DFT results

Calculations on CdMgS2 [P3m1] with an optimally tuned hybrid with spin-orbit coupling yield a calculated band gap of 3.7 eV. Calculations on CdOsCaH6 [F-43m] with r2SCAN+D3 yield a volume of 9 Å³ per atom. With HSE06 with spin-orbit coupling, we obtain for AlSe2H [Pma2] an excess of the least direct gap over the band gap with spin-orbit coupling in HSE06 of 0.08 eV, an overall share of the valence edge's spins on one axis in HSE06 of 100 % and a valley splitting of the valence edge in HSE06 of 0.000 meV. Calculations on K2SeBr2Cl4 [I4/m] with HSE06 yield a calculated least direct gap of 3.19 eV.